{"formula": "Mn at the Σ7 (21-30)[0001] symmetric tilt grain boundary in hcp Ru", "case": "one solute atom per 0.61 nm²", "xc": "DFT (PBEsol)", "remark": "only its sign in r2SCAN was checked against measurements; the host has moments that may be an artifact", "Rice-Wang change in work of separation per solute atom, solute left in its as-cleaved position (negative if embrittling) [eV]": -0.32}
{"formula": "GaH2(CO) + H⁻ channel of DEA to gaseous GaH3(CO)", "xc": "r2SCAN-D4//ωB97X-D3(BJ)", "remark": "not checked against measurements", "thermochemical threshold E_th(0 K) [eV]": 2.22}
{"formula": "a-HfO2 with a surface OH coverage of 6.7 per nm²", "case": "H2O adsorbed on a full inhibitor layer of chlorotrimethylsilane (bound by SiMe3Cl + H* → SiC3H9* + HCl; 2.5 per nm²), 1.19 nm² cell", "xc": "rev-vdW-DF2//r2SCAN+rVV10", "remark": "r2SCAN+rVV10 missed its lab check on layers' densities and losses; one patch of a glass that a learned potential made", "E_ads of the molecule (negative = bound) [eV]": -0.85}
{"formula": "amorphous WO3 with 4.1 × 10¹⁴ OH/cm² (model of W native oxide)", "case": "bis(ethylcyclopentadienyl)ruthenium adsorbed on a full inhibitor layer of (dimethylamino)trimethylsilane (bound by SiMe3(NMe2) + H* → SiC3H9* + C2H7N; 2.7 per nm²), less one molecule per cell,, 1.46 nm² cell", "xc": "transition-state theory on HSE06-D3(BJ)//r2SCAN+rVV10", "remark": "not checked against measurements; one patch of a glass that a learned potential made; with estimated vibrations", "Arrhenius E_des for intact molecular desorption at 250 °C [eV]": 0.90, "log10 of the molecular desorption rate constant in s⁻¹ at 150 °C": 7.5, "log10 of the molecular desorption rate constant in s⁻¹ at 250 °C": 9.6, "log10 of the molecular desorption rate constant in s⁻¹ at 350 °C": 10.9}
{"formula": "amorphous phase of In-Ga-Zn-O with 1:1:2 cation stoichiometry", "case": "O atom (bonded to 3 In and 1 Zn; 2.49 Å from the defect) at an O vacancy holding one H (charge -1; as H on metal; the missing O was bonded to 1 Ga and 2 Zn; nearest metals Zn at 1.6 Å, Zn at 1.9 Å, Ga at 2.0 Å, Zn at 2.9 Å and Ga at 3.3 Å)", "xc": "r2SCAN meta-GGA", "remark": "not checked against measurements; a learned potential made the glass; it may ionize in a larger cell; metals trap two of the electrons, and in HSE06 such forms are almost never as stable as charge +1; without the cell's charged background, about 0.2 eV higher per unit of positive charge; with the core hole its sign may differ", "O 1s XPS binding energy shift (initial-state approximation) referenced to the mean of all O sites in the defect-free film [eV]": -0.64, "initial-state O 1s core-level binding energy shift relative to the same atom in the defect-free structure [eV]": -0.15}
{"formula": "diffusion of the Mo vacancy along the coincidence interface of tetragonal MoSi2(110) with Si-terminated 3C-SiC(111)", "case": "matched at 4:9 surface cells, rotated by 0.1°, SiC strained by -2% and -2.3%", "xc": "r2SCAN meta-GGA", "remark": "this method missed its lab check; an idealized interface; may depend on the cell's width", "defect segregation energy with respect to bulk MoSi2 (negative = bound) [eV]": -1.60}
{"formula": "4H-SiC", "case": "chlorine replacing carbon adjacent to a carbon vacancy (ClC–VC), on the hexagonal site of C and the hexagonal site of C, net spin 1 μB at charge +2 and 0 μB at charge +1, in a metastable form at charge +2", "xc": "HISS", "generalised configuration coordinate offset ΔQ between the +2 and +1 charge states [amu^½ Å]": 1.55, "largest shift in atomic position between the relaxed +2 and +1 charge states [Å]": 0.25}
{"formula": "V_O near the a-Al2O3/a-InGa3Zn2O8 interface", "case": "5.1 Å into the amorphous Al2O3 from interface 2, total charge 0, reaction: the O vacancy + H2 → 2 H on its cations", "xc": "r2SCAN + transition-state theory with a kT/h prefactor", "remark": "one path at one site in one model; not checked against measurements", "decadic logarithm of the ZPVE-corrected rate constant of the reverse reaction in s⁻¹ at 125 °C": -7.6, "decadic logarithm of the ZPVE-corrected rate constant of the reverse reaction in s⁻¹ at 400 °C": 1.0}
{"formula": "N_O defect in a-In-Ga-Zn-O with a cation ratio of In:Ga:Zn = 2:1:3", "case": "at an O site originally bonded to In at 2.05 Å, Zn at 2.16 Å, In at 2.28 Å, In at 2.29 Å", "xc": "HSE06 hybrid DFT", "remark": "a learned potential made the glass; not checked against measurements, and a related check on crystals missed; the RPA puts such levels lower in energy; one site in one model", "(+/−) level's depth below the conduction band minimum [eV]": 0.49}
{"formula": "gas-phase dissociative electron attachment e⁻ + GeHMeCl2 → GeHMeCl + Cl⁻", "xc": "CCSD(T)//ωB97X-D3(BJ)", "remark": "not checked against measurements", "thermochemical threshold E_th(0 K) [eV]": 0.68}
{"formula": "B1 MgO", "case": "rhodium replacing magnesium (RhMg), charge +1", "xc": "r2SCAN meta-GGA", "distance of the rhodium atom from its nominal lattice position [Å]": 0.00}
{"formula": "fluorinated wurtzite ZnO(0001), with 5.6 bridging F per nm²", "case": "etch step *ZnF + HF(g) → *ZnF-F + H (on 1 O) (HF splitting its H-F bond), at a site with one O that starts bonded to Zn at 1.93, Zn at 1.93, Zn at 1.93 and Zn at 1.98 Å, 1.08 nm² cell", "xc": "HSE06-D3(BJ)//r2SCAN+rVV10", "remark": "not checked against measurements; a barrierless path may exist; the polar slab has an unscreened field", "barrier height ΔE‡ above the adsorbed pre-reaction complex [eV]": 1.34, "barrier height relative to the separated reactants [eV]": 0.39, "backward barrier [eV]": 0.51}
{"formula": "SrHfO3 with the defect pyrochlore structure", "case": "stress-free, space group Fd-3m", "xc": "r2SCAN+rVV10", "remark": "not checked against measurements; the defect-pyrochlore cell's phonons weren't tested", "min(a, b, c) [Å]": 10.638, "second-longest lattice constant [Å]": 10.638, "longest lattice parameter [Å]": 10.638, "V/Z [Å3]": 75.25, "maximum deviation of the atoms from their ideal crystallographic positions [Å]": 0.21}
{"formula": "amorphous InGaZnO4 of low density (4.75 g/cm³)", "case": "Zn atom (bonded to 4 O; 3.09 Å from the defect) at interstitial H (charge +1; as a hydroxyl; nearest metals In at 2.6 Å, In at 2.6 Å, Zn at 2.8 Å, In at 2.8 Å and Zn at 3.0 Å)", "xc": "LAK on r2SCAN geometries", "remark": "such values missed their lab check; a learned potential made the glass", "⁶⁷Zn NQCC (C_Q) [MHz]": -17.8}
{"formula": "hydrogenated amorphous silicon carbonitride (SiCN:H) with 39% H (modelled as Si36N22C28H54)", "case": "reaction Si-N + H2S → Si-SH + H-N of one molecule with one Si-N bond, at one 1.71 Å bond picked for a low transition state, with the attacked Si bonded to 4 N, and the leaving N to 1 H and 2 Si at angles of 112° and 127° to the bond, at the transition state", "xc": "r2SCAN+rVV10", "remark": "the glass is a bond-switching model; the attacked bond doesn't fully break; a higher saddle may lie on the way; the product is barely a minimum", "QTAIM charge of the attacked Si center [e]": 3.00, "q_Bader(leaving N) [e]": -1.76, "net Bader charge on the reacting molecule's S [e]": -0.56, "Bader charge on the transferred H atom [e]": 0.46}
{"formula": "(110) face of rutile TiO2 without adsorbates", "case": "reaction Ti(hfac)* + Hhfac(g) → Ti(hfac)2* + H* (on O) at a top Ti atom (originally bonded to 5 O), 1.15 nm² cell", "xc": "rev-vdW-DF2//r2SCAN+rVV10", "remark": "not checked against measurements; a state may be metastable; sensitive to the slab's thickness", "energy change on ligand uptake [eV]": -0.50}
{"formula": "monoclinic (P21/c) HfO2 supercell with 6.25 La atoms per 100 cation sites and 1.56 compensating vacancies per 100 O sites, with the dopants filling consecutive cation planes stacked along [001] of the polar phase", "case": "stress-free, Hf30La2O63 cell", "xc": "DFT-LDA", "remark": "not checked against measurements", "energy difference from the polar Pca2_1 phase, E − E(Pca2_1) [meV per formula unit]": -17.4}
{"formula": "cubic In2O3", "case": "tungsten replacing indium (WIn), C2-symmetric In site, charge +3, no free-carrier scattering, 1e20 defects/cm³", "xc": "r2SCAN + T-matrix and Boltzmann transport", "remark": "this method missed its lab check on dopants that give free carriers; the defect's scattering is probably a little low", "defect contribution to the mean phonon scattering rate at 0.5 THz [ns⁻¹]": 0.075, "defect contribution to the mean phonon scattering rate at 1 THz [ns⁻¹]": 1.2, "defect contribution to the mean phonon scattering rate at 1.5 THz [ns⁻¹]": 6.3, "defect contribution to the mean phonon scattering rate at 2 THz [ns⁻¹]": 28, "defect contribution to the mean phonon scattering rate at 3 THz [ns⁻¹]": 120, "defect contribution to the mean phonon scattering rate at 4 THz [ns⁻¹]": 120}
{"formula": "methylated amorphous SiO2 (a model of SiOCH), with 2.8 Si-CH3 and 1.4 OH per nm²", "case": "reaction [C2H3O2]* + Ru(PhEt)(Et-chd) → [C2H3O2]Ru(PhEt)* + Et-chd (Ru(PhEt)(Et-chd) = (1-ethyl-1,4-cyclohexadiene)(ethylbenzene)ruthenium) at a full inhibitor layer of acetic acid (bound by AcOH + OH* → C2H3O2* + H2O; 0.7 per nm²), 1.45 nm² cell, gas at 10 Pa", "xc": "transition-state theory on rev-vdW-DF2//r2SCAN+rVV10", "remark": "not checked against measurements; crowded by its periodic images; no saddle was found; one patch of a glass that a learned potential made; the products lie above the transition state; the slab may have a lower form; with estimated vibrations", "log10(r_net / s⁻¹) per site at 150 °C, competing reactions neglected": -34.5, "log10(r_net / s⁻¹) per site at 250 °C, competing reactions neglected": -27.9, "log10(r_net / s⁻¹) per site at 350 °C, competing reactions neglected": -23.4}
{"formula": "AlI on Al-terminated gamma-TiAl(110)", "xc": "optB88-vdW//rev-vdW-DF2", "remark": "the same calculation in rev-vdW-DF2 missed its lab check on binding energies", "ΔG of adsorption at 200 °C and a pressure of 10 Pa, harmonic adsorbate model [eV]": -1.16, "ΔG of adsorption at 300 °C and a pressure of 10 Pa, harmonic adsorbate model [eV]": -0.92, "ΔG of adsorption at 400 °C and a pressure of 10 Pa, harmonic adsorbate model [eV]": -0.68}
{"formula": "polar orthorhombic (Pca21) Hf0.5Zr0.5O2 with Y on 6.25% of the cation sites and compensating vacancies on 1.56% of the O sites", "case": "clamped to the polar phase's (111) plane at -2% biaxial strain, in its own lowest orientation, one quasi-random Hf15Zr15Y2O63 cell", "xc": "r2SCAN+rVV10", "remark": "not checked against measurements", "shortest edge length of the pseudo-cubic unit cell [Å]": 5.034, "second-longest pseudocubic lattice parameter [Å]": 5.062, "maximum pseudocubic lattice parameter [Å]": 5.211}
{"formula": "Hf(NMe2)4 adsorbed on β-Si3N4(0001) with 6.0 NH2 and 6.0 NH per nm²", "case": "coverage 0.67 per nm², intact", "xc": "RPBE-D3//r2SCAN+rVV10", "remark": "not checked against measurements", "ΔE_ads (negative means binding) [eV]": -0.93}
{"formula": "amorphous SiO2 capacitor with TiN(001) electrodes and 1.7 excess O atoms per nm²", "case": "model's 24 N atoms bonded to five Ti in the electrode in a stack", "xc": "PBEsol on r2SCAN geometries", "remark": "atoms' shifts narrowly missed their lab check; one small model of the interface", "average initial-state N 1s chemical shift from the mean binding energy in the electrode interior [eV]": -0.47, "lowest N 1s binding energy shift in the initial-state approximation, relative to the average binding energy in the electrode interior [eV]": -0.66, "highest N 1s binding energy shift in the initial-state approximation, relative to the average binding energy in the electrode interior [eV]": -0.33}
{"formula": "Si-doped Σ3 (112)[1-10] symmetric tilt grain boundary of fcc Al", "case": "substituting on the most compressed Al site, one solute atom per 0.78 nm²", "xc": "r2SCAN meta-GGA", "remark": "this method missed its lab check", "energy of the segregated solute minus that of the solute on a substitutional site in bulk Al [eV]": -0.22}
{"formula": "polar orthorhombic (Pca21) ZrO2 with Si on 3.12% of the cation sites and uncompensated vacancies on 1.56% of the O sites", "case": "stress-free, one quasi-random Zr31SiO63 cell, lowest unconstrained path found for polarization reversal in 32 formula units", "xc": "HSE06 on r2SCAN+rVV10 geometries", "remark": "the saddle is unconfirmed", "theoretical bandgap energy (at the transition state) [eV]": 2.0}
{"formula": "NiSi", "sg": "Pnma", "case": "solute In atoms, rich limits set by the pure elements or spontaneous vacancies, ignoring other compounds", "xc": "optB86b-vdW on r2SCAN geometries", "remark": "not checked against measurements", "equilibrium interstitial diffusion activation energy Q in the Ni-rich limit, measured from its lowest-energy site [eV]": 5.23, "equilibrium interstitial diffusion activation energy Q in the Si-rich limit, measured from its lowest-energy site [eV]": 4.25}
{"formula": "aqueous oxidation of the Si-H bond of SiH(SiH3)2-H (a cluster model of silicon) by H2O2 with F⁻", "case": "3 further explicit waters, etchant at 1 mol/L, its parts already together, multistep oxidation", "xc": "PBE0-D3(BJ)/SMD//B3LYP-D4", "remark": "this method missed its lab check", "free energy of the pre-reaction complex with respect to the isolated reactants at 25 °C [kJ/mol]": 21.4, "first transition-state free energy referenced to the reactants at infinite separation (silicon–fluorine bond formation, 25 °C) [kJ/mol]": 63.4, "G_rel of the intermediate (adduct, 25 °C, separated reactants as reference) [kJ/mol]": 54.8, "TS2 free energy relative to the sum of the isolated reactants (H-O forms as Si-H and O-O break with H transfer, T = 25 °C) [kJ/mol]": 109.5, "G(product complex) − G(separated reactants) at 25 °C [kJ/mol]": -385.3}
{"formula": "amorphous In-Zn oxide (In:Zn = 1:2)", "case": "Zn atom (bonded to 4 O at 1.98 to 2.11 Å), defect-free, quenched sample 2", "xc": "r2SCAN meta-GGA", "remark": "such values missed their lab check; a learned potential made the glass", "⁶⁷Zn NQCC (C_Q) [MHz]": 26.0, "asymmetry parameter η of the electric field gradient tensor": 0.33}
{"formula": "adlayer of Cp on Ru/Si-terminated CsCl-type RuSi(110)", "case": "1.7 nm² cell", "xc": "r2SCAN+rVV10//rev-vdW-DF2", "remark": "not checked against measurements", "E_f per adsorbate at 4.1 nm⁻² (average, referenced to CH4(g) and H2(g)) [eV]": 6.26, "E_f per adsorbate at 4.7 nm⁻² (average, referenced to CH4(g) and H2(g)) [eV]": 6.61}
{"formula": "gaseous bis(cyclopentadienyl)ruthenium (RuCp2)", "case": "C atom (bonded to H, 2 C and Ru; one of 10 alike), isolated molecule", "xc": "PBEsol ΔSCF on r2SCAN+rVV10 geometries", "remark": "its lab check passed, but lacked some of these elements", "binding energy E_b of the carbon 1s level with respect to the vacuum level on a scale anchored to one measured peak [eV]": 290.22, "carbon 1s core-electron binding energy shift (ΔCEBE) from C bonded to 4 H in gaseous CH4 [eV]": -0.62}
{"formula": "Cu", "sg": "Fm-3m", "case": "Pd replacing Cu at the peak of the γ-surface path for a 1/6[11-2] displacement on (111)", "xc": "r2SCAN meta-GGA", "remark": "not checked against measurements", "segregation energy at the site closest to the fault plane (negative = bound) [eV]": -0.034, "change in fault energy per 1% of sites, estimated for a dilute random solid solution [mJ/m²]": -1.3}
{"formula": "α-AlF3(01-12) with one added AlF3 unit", "case": "reaction Al(NMe2)2* + F* → AlF(NMe2)2(g) at the added Al atom (originally bonded to 5 F), 1.92 nm² cell", "xc": "ωB97M-V//r2SCAN+rVV10", "remark": "not checked against measurements", "energy cost of releasing the etch product from the surface into the gas phase [eV]": 4.25}